The complex formed by two interstitial oxygen atoms in W (Im-3m) (separated by 2.26 Å, 1 host atom adjacent to both, 4 W around each O, 108-site supercell) was studied in RPBE on rescaled r²SCAN geometries (remark: not checked against measurements; the interaction reaches far, so further shells and periodic images may matter), where its binding energy (positive for attraction) equals 1.267 eV.